First-principles data

r²SCAN, of the electrons alone gives ordered Na0.5Li0.5CuO2 (space group P-1) a refractive index of 2.372 and a birefringence of 1.266.
DFT-r2SCAN gives LiCuHfSe2S (space group Cmcm) a net magnetic moment of 0.0 μB/atom.